At the vdW-DF3-opt1 level, Ca3Ag (space group Pm-3m) shows an atomic volume of 30 A^3/atom.
According to RPA@r2SCAN, SrSnTeO6 (space group P312) has a ΔHf of -2.0 eV per atom.
According to HSE06, Ba2LiAgP2 (space group C2/m) has an ω_max(Γ) of the simulation cell of 366.6 cm⁻¹ and a BaAgP–BaLiP mixing energy (P63/mmc endmembers as reference) of -0.037 meV atom⁻¹.
At the r²SCAN level, HgZn2SeTe2 (space group P3m1) (remark: without LO-TO splitting) shows an ω_max(Γ) of 212 cm⁻¹.
At the PET-OMAD-S (machine-learned potential) level, MoRh2Zn (space group I4/mmm) shows an arithmetic mean of the Voigt and Reuss shear moduli of 93.27 GPa, a Young's modulus E in the Hill approximation of 247.4 GPa, an elastic stiffness c11 of 312.6 GPa, an elastic stiffness c12 of 196.0 GPa, an elastic stiffness c13 of 195.0 GPa and an elastic stiffness c33 of 337.1 GPa.
At the BEEF-vdW level, PtN2O2 (space group R-3m) (remark: doubtful) shows a harmonic average of the effective mass of holes over crystal directions of 4.068 m₀.
According to HSE06, WPt4Al3 (space group P4/mmm) has a DOS within ~0.2 eV of EF of 0.375 states/eV per atom.
According to HSE06, BaZnO2 (space group P3121) (-3.6% uniaxial strain along [0001], other dimensions held) has a computed Eg^dir of 4.191 eV.
At the PBEsol level, ZrV2N (space group P4/nmm) (remark: without LO-TO splitting) shows an ω_max(Γ) of 548 cm⁻¹.
According to r²SCAN, CaLaLuZn (space group I4/mmm) has a ΔHf of -0.1 eV per atom.
At the HSE06 level, K2NiF4-type calcium orthosilicate (space group I4/mmm) shows an a of 3.570 Å, a c of 11.65 Å, a crystal density of 3.852 g/cm^3, an avg. NN distance rNN of 1.944 Å and an average distance d_avg from Si to the 6 nearest atoms of 1.791 Å. In experiments on it, a = 3.564, c = 11.66 Å (α_HP). In experiments on Ca2SiO4 (β, P21/c), the density is 3.27 g/cm³ (298 K).
According to OFR2, Ni7Ag (space group Fm-3m) has a net magnetization of 0.5 μB/atom.
At the r2SCAN+D3(BJ) level, NaRa2O6Br (space group Fm-3m) (remark: without LO-TO splitting) shows an ω_max(Γ) of 631 cm⁻¹.
At the r²SCAN level, Pd2Ge (space group P4/nmm) shows a ρλ along the c-axis of 46.42 10⁻¹⁶ Ω m² and an energy relative to the P-62m phase of 47.93 meV atom⁻¹.
According to PBEsol, KInS (space group P21/m) (+1% biaxial strain in the (001) plane) has a strain energy of 0.478 meV atom⁻¹ and an average in-plane stress (tensile positive) of 0.259 GPa.
According to r2SCAN+D3(BJ)-ATM, aluminium tetraoxycarbide (Al4CO4) (space group Cmc2_1) (remark: without LO-TO splitting) has an ω_max(Γ) of 925 cm⁻¹.